With r2SCAN, we obtain for CaVOSe2 (space group #12) an RMS atomic displacement (Ca, a axis, 298 K) of 0.104 Å, an rms displacement of Ca along the b axis at 298 K of 0.085 Å, a root-mean-square displacement of calcium along the c axis at 298 K of 0.096 Å, an RMS atomic displacement (V, a axis, 298 K) of 0.079 Å, an rms displacement of V along the b axis at 298 K of 0.098 Å and a root-mean-square displacement of vanadium along the c axis at 298 K of 0.099 Å.
With r2SCAN, we obtain for WO3 (space group Pnma) a formation energy from the elements of -2.3 eV atom⁻¹. Experiment gives WO3 (yellow, P21/c) a formation enthalpy of -200.8 kcal/mol (298 K).
Calculations on 2H-AgGaO2 (space group #194) with r2SCAN + spin-orbit coupling (remark: The undoped crystal's own electrons and holes change the coefficient by 10 μV/K or more up to 10¹⁸ per cm³ at 900 K, and the second set's often at heavier doping and lower temperature too. Those values hang on the gap, and on giving electrons and holes the same relaxation time. r2SCAN usually makes a gap too narrow. HSE06 gives these bands a gap of 2.05 eV) yield an undoped electrical conductivity over relaxation time along the a axis at 900 K of 0.014 ×10¹⁸ per Ω m s and a conductivity-to-relaxation-time ratio (undoped, c direction, 900 K) of 0.024 ×10¹⁸ per Ω m s.
Calculations on Sr3Ta6Si4O26 (space group P-62m) with r2SCAN (remark: without LO-TO splitting) yield a top zone-centre optical mode of 1158 1/cm.
With r2SCAN+U, we obtain for double perovskite Sm2NiMnO6 (for T = 300 K) a frequency below which phonons contribute 50% of κL in 100 nm grains of 73 1/cm and a frequency below which phonons contribute 90% of κL in 100 nm grains of 230 1/cm.
With HSE06, we obtain for β-NpBr3 a high-frequency dielectric constant of 4.54, an optical index n of 2.13, a birefringence of 0.358, a reflectivity below the band gap of 0.130 and an electronic polarizability αe of 15.4 Å³ per formula unit.
Calculations on Ag2Ga2Te3Se (space group #5) with r2SCAN (remark: signs depend on the cell's orientation) yield a d23 (SHG) of 107 pm/V, a d16 (SHG) of -92.2 pm/V, a d14 (SHG) of 87.2 pm/V and a d22 (SHG) of 19.0 pm/V.
Calculations on Y4Ag3Al (space group #123) with r2SCAN yield a temperature coefficient of resistance (TCR) at 300 K of 0.35 % per K, a volume resistivity at 77 K of 8.6 μΩ·cm, an electrical resistivity ρ at 300 K of a 8 nm wire oriented along the most favourable of the three axes of 49 μΩ·cm, a current-weighted carrier mean free path ℓ (300 K) of 4.3 nm, a Drude relaxation time at 300 K of 8.5 fs and an electronic thermal conductivity LσT at 300 K (Wiedemann–Franz) of 18 W/m-K.